{"formula": "gas-phase dissociative ionization e⁻ + GeCl2(NMe3) → GeCl2 + NMe3⁺ + 2 e⁻", "xc": "ωB97M-V//ωB97X-D3(BJ)", "remark": "not checked against measurements", "thermochemical threshold energy at 0 K [eV]": 8.87}
{"formula": "clean C54-TiSi2(001)", "case": "surface Ti atom (bonded to H and 8 Si; level with the adsorbate-free surface's top heavy atom) beside reacted Ta(NtBu)(NEt2)3 (split into C12H29N3Ta (on Si and Ti) and C4H10N (on Si and Ti)), at a coverage of 0.64/nm²", "xc": "RPBE ΔSCF on r²SCAN+rVV10 geometries", "remark": "its lab check passed, but had no case like this; the thin slab distorts; the surface is metastable, as it has a lower form; other products may be lower", "core-level Ti 2p3/2 binding-energy shift (relative to the substrate's own line) [eV]": 0.41}
{"formula": "the reaction SiHCl2* → SiHCl* + Cl* on Ni(111)", "xc": "r²SCAN+rVV10//rev-vdW-DF2", "remark": "not checked against measurements", "reaction energy (each species adsorbed separately) [eV]": -0.61}
{"formula": "[MoF5(H2O)]²⁻(aq)", "case": "octahedral, spin multiplicity 4", "xc": "ωB97M-V/SMD//B3LYP-D4 with 12 explicit outer waters", "total intrinsic atomic orbital charge on the outer waters [e]": -0.32}
{"formula": "amorphous InGaZnO4 of low density (4.75 g/cm³)", "case": "Zn atom (bonded to 4 O at 1.86 to 2.08 Å), defect-free, quenched sample 6", "xc": "r²SCAN with semicore states", "remark": "such values missed their lab check; a learned potential made the glass", "quadrupole coupling C_Q of ⁶⁷Zn [MHz]": -23.4}
{"formula": "pristine (0001) facet of α-phase Al2O3", "case": "surface Al atom (bonded to 5 O; 1.5 Å below the adsorbate-free surface's top heavy atom) beside intact adsorbed WF6, at a coverage of 0.73/nm²", "xc": "r²SCAN ΔSCF on r²SCAN+rVV10 geometries", "remark": "its lab check passed, but had no case like this; partly dissociated, with a bond stretched by over 18%; at best metastable, as a reacted form is lower; a bond of the surface opens", "core-level Al 2p3/2 binding-energy shift (relative to the substrate's own line) [eV]": 0.22, "initial-state part of the Al 2p3/2 shift (relative to the substrate's own line) [eV]": 0.08, "final-state (screening) part of the Al 2p3/2 shift (relative to the substrate's own line) [eV]": 0.14}
{"formula": "hydrogenated a-SiCN containing 39 atom % H (Si36N22C28H54 supercell)", "case": "reaction Si-CH3 + NH3 → Si-NH2 + CH4 of one molecule with one Si-CH3 bond, prior to cleavage of a single 1.86 Å Si–C bond chosen for a low-lying transition state, molecule next to it, target Si bearing 2 N and 2 C, departing C bearing 3 H and 1 Si at 110°, 111° and 112° to that bond", "xc": "r²SCAN+rVV10", "remark": "the glass is a bond-switching model", "Bader charge of the attacked Si [e]": 2.96, "Bader charge of the leaving C [e]": -0.80, "Bader charge of the molecule's N [e]": -1.18, "Bader charge of the transferred H [e]": 0.40}
{"formula": "rutile TiO2", "case": "interstitial Cl atom (Cl_i), at the chemical-potential limit giving the lowest formation energy, Δμ(Cl) = -1.2 eV (elemental reference)", "xc": "r²SCAN with HSE06 band edges", "remark": "a lower state may be missing; not checked against measurements", "formation energy with Fermi level at valence band top (charge 0) [eV]": 6.77}
{"formula": "β-Si3N4(0001) with 6.0 OH and 6.0 NH per nm², carrying the product of O-H* + Ru(tmm)(CO)3 → O-Ru(CO)3(tmm·H)*", "case": "reaction Ru(CO)3(tmm·H)* + H2 → RuH(CO)3(tmm·H)* + H* (with that H on an atom that held the fragment), 10 Pa gas pressure, 1.50 nm² cell", "xc": "transition-state theory on rev-vdW-DF2//r²SCAN+rVV10", "remark": "not checked against measurements; the slab has a lower form; with estimated vibrations", "log10 of the rate constant of the reaction from the adsorbed state in s⁻¹ (250 °C)": 5.7}
{"formula": "the reaction TiCpCl3* + AlH2* → TiCpCl2* + AlH2Cl* on Al-terminated γ-TiAl(110)", "xc": "harmonic transition-state theory on optB88-vdW//rev-vdW-DF2", "remark": "the same calculation in rev-vdW-DF2 missed its lab check on barriers; a bond is so stretched that an adsorbate may be little more than its pieces", "log10 of the backward rate constant in s⁻¹ (300 °C, per site at unit coverages)": 0.8}
{"formula": "B1 MgO", "case": "magnesium divacancy (VMg–VMg), charge -2, spin 1, about D2h symmetry, nucleus: Mg with 6 O at 2.01 to 2.16 Å, 2.04 Å from the atom with the most spin, mean of 4 alike", "xc": "PBEsol on HSE06 geometries", "remark": "the isotropic part lacks core polarization", "isotropic ²⁵Mg hyperfine coupling a [MHz]": 1.23, "axial ²⁵Mg hyperfine coupling b (A∥ = a + 2b) [MHz]": -0.25}
{"formula": "w-GaN:Gd with Gd at 8.33% of cation sites", "case": "(0001)-oriented film at +1% biaxial strain, single Ga44Gd4N48 special quasirandom structure, monodomain", "xc": "DFT (r2SCAN)", "remark": "the same calculation in r2SCAN+rVV10 missed its lab check", "piezoelectric constant d33,f of a clamped film (along its normal) [pm/V]": 3.57}
{"formula": "zinc blende GaAs", "case": "vacancy-N pair (VGa–NAs), charge -1, spin 1, about Cs symmetry, nucleus: N with 3 Ga at 1.92 Å, part of the defect, 4.34 Å from the atom with the most spin", "xc": "hybrid DFT (HSE06)", "principal ¹⁴N hyperfine value (smallest in size) [MHz]": -0.06, "principal ¹⁴N hyperfine value (middle in size) [MHz]": -0.24, "principal ¹⁴N hyperfine value (largest in size) [MHz]": 0.43, "core-polarization part of the isotropic ¹⁴N hyperfine coupling [MHz]": -0.28}
{"formula": "SiCl4 on the Co/Si-terminated (110) surface of CoSi2", "xc": "rev-vdW-DF2", "zero-point energy change on adsorption [eV]": 0.02, "net Bader charge on the adsorbate [e]": -0.03, "work function change on adsorption (one adsorbate per 1.21 nm²) [eV]": -0.29, "highest harmonic wavenumber of the adsorbate [cm-1]": 594}
{"formula": "methylated a-SiO2 (SiOCH model) with 2.8 Si-CH3 and 1.4 OH per nm²", "case": "HfI4 adsorbed, 10 Pa gas pressure, 1.45 nm² cell", "xc": "transition-state theory on ωB97M-V//r²SCAN+rVV10", "remark": "not checked against measurements; one patch of a glass that a learned potential made; the slab may have a lower form", "log10 of the equilibrium fractional coverage by the intact molecule, ignoring reactions (250 °C)": -3.8}
{"formula": "amorphous oxide with a metal composition of In:Ga:Zn = 2:1:1", "case": "In atom (bonded to 5 O; 2.66 Å from the defect) at an O vacancy (charge +2; the missing O was bonded to 4 In; nearest metals In at 2.1 Å, In at 2.5 Å, In at 2.6 Å, In at 2.7 Å and Zn at 3.6 Å)", "xc": "DFT (r2SCAN)", "remark": "not checked against measurements; a learned potential made the glass; without the cell's charged background, about 0.2 eV higher per unit of positive charge; with the core hole its sign may differ", "initial-state In 1s binding-energy shift (relative to its element's mean in the defect-free film) [eV]": 0.28, "initial-state In 1s binding-energy shift (relative to the same atom without the defect) [eV]": 0.71}
{"formula": "bare Co(0001)", "case": "reaction Hf(NMe2)4 → Hf(NMe2)3* + NMe2* (Hf(NMe2)4 = tetrakis(dimethylamido)hafnium) at a full inhibitor layer of acetic acid (bound by AcOH → C2H3O2* + ½ H2; 6.8 per nm²), less one molecule per cell,, 1.47 nm² cell", "xc": "rev-vdW-DF2//r²SCAN+rVV10", "remark": "not checked against measurements; the top may be a constrained point on the way into the layer", "transition-state energy (relative to the separated reactants) [eV]": -0.08}
{"formula": "Rh", "sg": "Fm-3m", "case": "Sn on Rh's site at the intrinsic stacking fault on (111)", "xc": "DFT (r2SCAN)", "remark": "this method missed its lab check", "change in the fault energy per 1% of sites (estimated for a dilute random solution) [mJ/m²]": -8.7}
{"formula": "clean (110) surface of molybdenum", "case": "surface Mo atom (bonded to 10 Mo, and to C of the adsorbate; level with the adsorbate-free surface's top heavy atom) beside intact adsorbed CO2, at a coverage of 0.89/nm²", "xc": "r²SCAN+rVV10", "remark": "at best metastable, as a reacted form is lower", "shortest bond length Mo-Mo [Å]": 2.68, "longest bond length Mo-Mo [Å]": 3.19, "bond length Mo-C (to the adsorbate) [Å]": 2.10}
{"formula": "monoclinic (P21/c) HfO2 with La on 6.25% of the cation sites and compensating vacancies on 1.56% of the O sites", "case": "clamped to the polar phase's (111) plane at +1% biaxial strain, in its own lowest orientation, one quasi-random Hf30La2O63 cell", "xc": "DFT (LDA)", "remark": "not checked against measurements", "shortest edge of the pseudocubic cell [Å]": 4.903, "middle edge of the pseudocubic cell [Å]": 5.051, "longest edge of the pseudocubic cell [Å]": 5.262}
{"formula": "WO3", "sg": "P21/c", "case": "C on the W site (CW), atoms exchanged with reservoirs of the pure elements", "xc": "rev-vdW-DF2 with HSE06 band edges", "remark": "not checked against measurements", "formation energy with Fermi level in mid gap [eV]": 7.24, "most stable charge with Fermi level in mid gap [e]": 2}
{"formula": "amorphous oxide with a metal composition of In:Ga:Zn = 1:1:2", "case": "Zn atom (bonded to 5 O at 2.01 to 2.24 Å), melt-quench model no. 4, without defects", "xc": "LAK on r²SCAN geometries", "remark": "such values missed their lab check; a learned potential made the glass", "quadrupole coupling C_Q of ⁶⁷Zn [MHz]": -8.6}
{"formula": "aqueous-phase reaction Si(GeH3)(SiH3)(OH)-SiH3 + HF2⁻ (Si–Si cleavage, SiGe cluster model)", "case": "with 3 extra explicit water molecules and 1 M etchant, via an associative route", "xc": "r²SCAN-D4/SMD//B3LYP-D4", "remark": "this method missed its lab check", "Gibbs energy of the reactant complex relative to the separated reactants (25 °C) [kJ/mol]": 14.1, "Gibbs energy of the first transition state relative to the separated reactants (Si-F forms and 2 H transfers, 25 °C) [kJ/mol]": 45.3, "Gibbs energy of the first intermediate relative to the separated reactants (adduct, 25 °C) [kJ/mol]": 32.5, "Gibbs energy of the second intermediate relative to the separated reactants (with the bond broken and a new group on the center, 25 °C) [kJ/mol]": 59.6, "Gibbs energy of the third transition state relative to the separated reactants (2 H transfers, 25 °C) [kJ/mol]": 62.7, "Gibbs energy of the product complex relative to the separated reactants (25 °C) [kJ/mol]": -82.3}
{"formula": "polar orthorhombic (Pca21) HfO2 with Al on 6.25% of the cation sites and compensating vacancies on 1.56% of the O sites", "case": "(111) film at -2% biaxial strain, one quasi-random Hf30Al2O63 cell, uniform polarization reversal through the tetragonal structure", "xc": "r²SCAN+rVV10", "remark": "the polar phase is strongly distorted; the tetragonal structure is distorted", "volume per cation site (at the transition state) [Å³]": 32.66, "calculated band gap (at the transition state) [eV]": 4.0}
{"formula": "RhAl", "sg": "Pm-3m", "case": "vacancy on the Rh sublattice (VRh)", "xc": "DFT (r2SCAN)", "relaxation volume (108-site supercell) [Å³]": -4.2}
{"formula": "hydroxylated (-111) face of monoclinic-phase HfO2 bearing 2.3 terminal and 2.3 bridging OH groups per square nanometer", "case": "C atom (in C4H10Al; bonded to 2 H, C and Al; C-C 1.53 Å, C-Al 2.01 Å) of the adsorbed product of the step O-H* + AlEt3 → O-AlEt2* + C2H6, at a coverage of 0.76/nm²", "xc": "r²SCAN ΔSCF on r²SCAN+rVV10 geometries", "remark": "its lab check passed, but had no case like this; the product may have lower forms", "core-level C 1s binding energy (from the vacuum level of the adsorbate-free surface, calibrated to one measured line) [eV]": 288.58}
{"formula": "rock salt AlN with Be on 16.7% of the cation sites and Hf on 16.7% of the cation sites", "case": "stress-free, one quasi-random Al32Be8Hf8N48 cell", "xc": "r²SCAN+rVV10", "remark": "this method missed its lab check", "energy relative to the wurtzite phase [meV per formula unit]": 225.0}
{"formula": "wurtzite ZnO", "sg": "P63mc", "case": "H on O's site, charge +1", "xc": "hybrid DFT (HSE06)", "distance from H to Zn (the 3 nearest Zn) [Å]": 2.00, "distance from H to Zn (the 4th nearest Zn) [Å]": 2.38}
{"formula": "CHNH2* → NH2* + CH* on Ni-terminated δ-Ni2Si(100) (lattice parameters b < a < c)", "xc": "rev-vdW-DF2", "C-N distance in the transition state (breaking bond) [Å]": 2.07, "magnitude of the transition state's imaginary frequency (rigid slab) [cm-1]": 256, "net Bader charge on the adsorbate in the transition state [e]": -0.93, "zero-point correction to the forward barrier [eV]": -0.12}
{"formula": "Si–O bond cleavage in Si(OSiH3)2(OH)-OSiH3 (a cluster model of SiO2) by HF in aqueous solution", "case": "with 3 extra explicit water molecules and 1 M etchant, via an associative route", "xc": "ωB97M-V/C-PCM//B3LYP-D4", "remark": "this method missed its lab check", "Gibbs energy of the reactant complex relative to the separated reactants (25 °C) [kJ/mol]": 35.0, "Gibbs energy of the first transition state relative to the separated reactants (Si-F forms and 2 H transfers, 25 °C) [kJ/mol]": 67.3, "Gibbs energy of the first intermediate relative to the separated reactants (adduct, 25 °C) [kJ/mol]": 58.2, "Gibbs energy of the second intermediate relative to the separated reactants (adduct, 25 °C) [kJ/mol]": 45.2, "Gibbs energy of the product complex relative to the separated reactants (25 °C) [kJ/mol]": 21.7}
{"formula": "Sr3Ag2", "sg": "R-3", "case": "structure optimized with r2SCAN", "xc": "HSE06 + Boltzmann transport with a constant mean free path", "remark": "not checked against measurements", "transverse orbital magnetoresistance Δρ/ρ (averaged over three axes, with field times mean free path at 100 T nm) [%]": 6.9, "transverse orbital magnetoresistance Δρ/ρ (averaged over three axes, with field times mean free path at 1000 T nm) [%]": 110, "longitudinal orbital magnetoresistance Δρ/ρ (averaged over three axes, with field times mean free path at 100 T nm) [%]": 4.0, "longitudinal orbital magnetoresistance Δρ/ρ (averaged over three axes, with field times mean free path at 1000 T nm) [%]": 47}
{"formula": "CCO adsorbed on Ir(111)", "xc": "optB88-vdW//rev-vdW-DF2", "remark": "the same calculation in rev-vdW-DF2 missed its lab check", "formation energy (against CH4(g), H2O(g) and H2(g)) [eV]": 2.69}